First-principles data

With HSE06 ΔSCF on r2SCAN+rVV10 geometries, we obtain for a surface N atom (bonded to H and 2 Si; 0.2 Å below the surface's top heavy atom; one of 9 alike) of β-Si3N4(0001) with 6.0 Si-H and 6.0 NH per nm² (remark: its lab check passed, but had no case like this) a N 1s XPS binding energy on the vacuum scale with single-line experimental calibration of 402.16 eV and a N 1s binding energy shift relative to the substrate peak of 0.67 eV.